Calculated properties

We ran ωB97M-V//ωB97X-D3(BJ) on gaseous FeBr2(CO)⁺ (sextet, cation of: dibromo(carbonyl)iron) (remark: the quartet is spin-contaminated, so the true gap may differ much) and found that its relative electronic energy of the quartet state (sextet = 0) is 0.34 eV.